Computed values

When orthorhombic ordered W0.25Mo0.75O2 (space group Cmmm, #65) is calculated with r2SCAN meta-GGA (remark: doubtful: it includes the strain energy of another functional's geometry), the enthalpy of formation is -2.09 eV per atom.
When tetragonal YInN2 (space group P4/nmm, #129) is calculated with AM05 (remark: doubtful: it includes the strain energy of another functional's geometry), the enthalpy of formation is -0.95 eV per atom.